First-principles data

When MoSe4Zr (#187) is calculated with LDA, the computed E_gap is 0.00 eV. We ran PBE+D3 on trigonal Se (P3221) (at 6 GPa) and found that its computed E_gap is 0.16 eV. Measurements on Se (hexagonal, P3121) at ambient pressure find a band gap of 1.74 eV (300 K, direct). When AlInN2 (#123) is calculated with HSE06, the computed E_gap is 1.98 eV. When Al0.5In0.5N (alloy, wurtzite, P63mc) is measured, the optical gap is 2.56 eV (film, sputtered on sapphire, degenerate n-type 10^20-10^21 cm-3, Burstein-Moss shifted). When zinc metagermanate ilmenite is calculated with PBEsol, the computed E_gap is 2.37 eV. When GeMgO2 (#38) (fixed MgSnO2 cell) is calculated with rev-vdW-DF2, the computed E_gap is 0.80 eV. When Mn2SiO4 (Fd-3m) is calculated with AM05 (remark: not the ground state), the computed E_gap is 0.00 eV. When Be2STe3Zn2 (#8) is calculated with HSE06@PBE, the computed E_gap is 2.12 eV. We ran GLLB-SC on a sheet of BaBi2Te4 and found that its computed E_gap is 2.06 eV. We ran WC on P2SZn4 (#123) and found that its computed E_gap is 0.00 eV. When CuAu-ordered AlAs2Ga is calculated with HSE06, the computed E_gap is 1.96 eV. We ran HSEsol on Ge3Sn (#156) (uniaxially strained by -1.2% along [0001]) (remark: doubtful: the step to a band edge, which was taken from another method's bands, may not hold here) and found that its computed E_gap is 0.00 eV. We ran PBEsol on HgTe2Zn (#115) (-3% isotropic strain within the (110) plane) and found that its computed E_gap is 0.00 eV. We ran r2SCAN+rVV10 on LuScO2Br2 (P4mm) and found that its computed E_gap is 3.94 eV. We ran GW (G₀W₀@PBEsol) on CdTe2Zn (#156) and found that its computed E_gap is 1.28 eV. When Al4P3Sb (#8) (strained +3.6% in shear between [010] and [001]) is calculated with HSE06@PBE, the computed E_gap is 1.22 eV. We ran GFN1-xTB (tight binding) on W4Se7Te (Cm) (+0.8% uniaxial strain along [010]) and found that its computed E_gap is 1.02 eV.